First-principles data

Compound	Case	Method	Remark	Length of the new Si-Cl bond in the product [Å]
Si₀.₅Ge₀.₅(100)-(2×1):H (1 H per dimer atom)	reaction Si-H* + MoO2Cl2 → Si-Cl* + MoHO2Cl, 1.22 nm² cell	r²SCAN+rVV10	one random arrangement of the alloy	2.08